rev-vdW-DF2 run on CH3NCCH adsorbed on Al/Co-terminated CoAl(110) finished: shortest C–Co bond length between adsorbate and surface = 1.90 Å, shortest C–Al bond length between adsorbate and surface = 2.11 Å, shortest N–Al bond length between adsorbate and surface = 2.00 Å, shortest N–Co bond length between adsorbate and surface = 2.05 Å, length of the C–H bond in the adsorbed state = 1.10 Å, d(C–C) in the adsorbate = 1.40 Å
rev-vdW-DF2 run on chain-C6 adsorbed on Co/Si-terminated CoSi(100), chain-C6: a chain of bare carbon atoms finished: shortest C–Co bond length between adsorbate and surface = 1.82 Å, shortest C–Si bond length between adsorbate and surface = 1.85 Å, max. C-C bond length (adsorbate) = 1.33 Å
vdW-DF2 run on CO2 adsorbed on the clean Si-Co-Si-terminated CoSi2(111) surface, coverage 0.91 × 10¹⁴ cm⁻², molecular state finished: shortest bond from adsorbate C to surface Co = 1.91 Å
r2SCAN+rVV10 run on 2,2,6,6-tetramethyl-3,5-heptanedione (enol) adsorbed on bare Co(0001), coverage 0.68 × 10¹⁴ cm⁻², molecular state finished: shortest bond from adsorbate C to surface Co = 1.99 Å, shortest bond from adsorbate O to surface Co = 2.07 Å, largest Δd(C-O) on adsorption = 0.113 Å, largest change in C–C bond distance upon adsorption = 0.088 Å, largest Δd(O-H) on adsorption = -0.057 Å